Simulation summary

At the SevenNet-0 (machine-learned potential) level, ordered In0.5Al0.5P0.5As0.5 (space group P3m1, no. 156) shows a B_0 of 65 GPa. At the MACE-MPA-0 (machine-learned potential) level, AlInO3 (space group R3c, no. 161) shows a B_0 of 167 GPa. At the r2SCAN+rVV10 level, S (space group P3_221, no. 154) shows a B_0 of 17 GPa. Measurements on S (orthorhombic, Fddd) find a bulk modulus of 7.7 GPa. According to PET-OMAD-S (machine-learned potential), TaNbN2 (space group P-3m1) has a B_0 of 305 GPa. At the PBEsol level, PtPd3Ni2Si3 (space group Amm2, no. 38) shows a B_0 of 212 GPa. According to PET-OMat-S (machine-learned potential), Ni2AlAs (space group Pmn21) has a B_0 of 129 GPa. According to MACE-MPA-0 (machine-learned potential), SnGeSi4O12 (space group C2, no. 5) has a B_0 of 36 GPa. According to PBEsol, KNaPdH4 (space group I-4m2) has a B_0 of 19 GPa. At the PET-MAD-S 1.6 (machine-learned potential) level, Na4Br3F (space group Pm-3m) shows a B_0 of 25 GPa. According to PET-OMAD-S (machine-learned potential), NbSiC2 (space group P63mc) has a B_0 of 194 GPa. According to GFN1-xTB (tight binding), ordered Si0.5Sn0.25Ge0.25 (space group P31m, no. 157) has a B_0 of 77 GPa. At the r2SCAN level, rocksalt SnS shows a B_0 of 60 GPa. In experiments on SnS (gamma), the bulk modulus is 86 GPa. At the PET-OMAD-S (machine-learned potential) level, ordered HgTe0.25Se0.75 (space group P-43m, no. 215) shows a B_0 of 47 GPa. According to MACE-MPA-0 (machine-learned potential), ordered Sn0.25Ge0.25Si0.5O2 (space group Pm, no. 6) has a B_0 of 228 GPa. According to SevenNet-l3i5+D3(BJ) (machine-learned potential), ordered ScGe2Ta0.5Nb0.5O8 (space group C2, no. 5) has a B_0 of 211 GPa. At the MACE-MPA-0 (machine-learned potential) level, ordered YSc2Al0.5In0.5N4 (space group P-1, no. 2) shows a B_0 of 176 GPa.